| Crystal | Symmetry | Method | Result |
|---|---|---|---|
| TiNiSn | Pnma | DFT-r2SCAN | lightness (L*) 73; a* 2; CIE b* 1; C* (CIELAB color) 2 |
| Ba4PbBr10 | Immm, no. 71 | r²SCAN+rVV10 | EFG tensor eigenvalue Vzz for Pb 2.12 ×10²¹ V/m²; EFG asymmetry parameter η at the Pb site 0.92 |
| NaLi2SbCl8 | P-1 | r²SCAN+rVV10 | electron DOS effective mass 2.0 m_e; effective conduction band density of states (300 K) 7e+19 cm⁻³; ΔE to next CB 3.68 eV; hole effective mass 8.7 m_e; hole density-of-states effective mass 11 m_e; Nv at 300 K 8.6e+20 cm⁻³ |
| MgPd6Pt | P4/mmm | DFT-r2SCAN | ε1 at 633 nm -14; imaginary part of the dielectric function at 633 nm 18 |
| Li4CaCu3F12 | Im-3, no. 204 | r²SCAN shifted to the HSE06 gap | optical absorption edge at 10 μm⁻¹ (direct transitions only) 7.72 eV; coefficient of direct absorption for 589 nm light 0.00 per μm; photovoltaic efficiency limit of a 0.5 μm film from direct optical transitions 0.0 % |
| La3AgSiS7 | P63 | r²SCAN with spin–orbit coupling | VB spin splitting 26 meV; spin splitting ΔCB 0.00 meV |
| RhIr2Pt | R3m, no. 160 | DFT-r2SCAN | ΔHf 0.00 eV per atom |
| SrCu5In | I-4m2, no. 119 | DFT-r2SCAN | unscreened Drude ħω_p 4.65 eV; lowest principal unscreened plasma frequency 4.42 eV; lowest bulk plasmon energy 11.53 eV; Q_LSP (−ε′/ε″) at 633 nm 1.2; αs (opaque sample) 30 %; luminous transmittance of a 10 nm thick film 39 % |
| Sn4Sb2TeSe | Fmm2, no. 42 | DFT-HSE06 | theoretical VBM–CBM gap 0.00 eV |
| PbGe(PO4)2 | C2/c | DFT-HSE06 | theoretical min. direct gap 5.89 eV; theoretical band gap including spin-orbit coupling 5.42 eV; theoretical lowest direct energy gap with spin–orbit effects 5.42 eV |
| Rb2AgCl2F2 | I4/mmm, no. 139 | DFT-r2SCAN | luminous transmittance of a 10 nm thick film 86 %; hyperbolic window width 0.33 eV; mean imaginary part of the interband dielectric function from 800 to 2500 nm 1.6 |
| ZrTi2Au | P4_2/mmc, no. 131 | DFT-r2SCAN | average QTAIM charge of Zr 0.82 e; average QTAIM charge of Ti 0.81 e; average QTAIM charge of Au -2.45 e |